Compound  Symmetry  System  Method  Remark  Result  experimental value
Cd2OTe  I-42d, No. 122  substitutional indium impurity at the cadmium site (InCd)  a hydrogen-like model (on r²SCAN's band mass)  a hydrogen-like estimate  HSE06 donor ionization energy 0.00 eV; distance of the deepest charge transition level from the closer band edge, calculated with HSE06 0.00 eV  -
rhombohedral GeTe  -  -  r²SCANh  -  calculated Eg^dir 1.20 eV; calculated electronic band gap Eg with SOC included 0.71 eV; calculated density 5.92 g cm⁻³; energy relative to competing phases 45 meV atom⁻¹  optical gap = 0.8 eV (crystalline, approximate absorption edge, probably Burstein-shifted above the true gap), density = 6.19 g/cm³ (298 K)
Ca2Nd2FeNb3O14  P2/c  interstitial Cl  r²SCAN+U  4f moments left out  volume change on inserting one Cl atom 22.0 Å³; net cell magnetic moment change ΔM for one added Cl atom 1 Bohr magnetons  -
WGeAs  C2/m, No. 12  -  r²SCAN+rVV10  -  elongation of the Wulff shape 1.01; equilibrium crystal shape (ECS) flatness 1.13; dominant facet family's share of the equilibrium crystal shape (ECS) area 17 %; Wulff-shape surface energy Σγ_hkl A_hkl/ΣA_hkl 1.832 J/m2; ΔEf (5 nm particle) 0.214 eV per atom; ECS sphericity 0.94  -
Pt2In2O7  Fd-3m, No. 227  -  DFT-r2SCAN  -  E_f -1.29 eV per atom  -
BaLa7Mg5Nb3O24  P1, No. 1  -  DFT-HSE06  -  total magnetic moment per atom 0.00 μ_B/atom  -
K3LiPtO4  C2/c, No. 15  -  DFT-HSE06  -  calculated bandgap 1.59 eV  -
Sr3ScCrO6  R-3c, No. 167  -  DFT-r2SCAN  -  total magnetic moment per atom 0.00 μ_B/atom  -
Ni3Ru2  Cmcm, No. 63  -  DFT-r2SCAN  the magnetic order is undecided  maximum atomic magnetic moment μ_max 0.56 Bohr magnetons; net magnetization 0.51 T; abs((N_↑ − N_↓)/(N_↑ + N_↓)) at EF 14 %; magnetic energy difference ΔE = E_other − EFM (lowest-energy other order) 4 meV per magnetic atom  -
Zn2TiON2  P63mc, No. 186  -  DFT-r2SCAN  -  incompressibility 164 GPa  -
CaSc2Rh3  P4/mmm, No. 123  -  DFT-r2SCAN  -  shear modulus μ 50 GPa; elastic modulus 130 GPa  -
Li2Mn4N3  P21/c, No. 14  -  DFT-r2SCAN  -  maximum atomic magnetic moment μ_max 3.11 Bohr magnetons; net magnetization 0.00 T; abs((N_↑ − N_↓)/(N_↑ + N_↓)) at EF 0.00 %; magnetic energy difference ΔE = E_other − EFM (lowest-energy other order) -298 meV per magnetic atom  -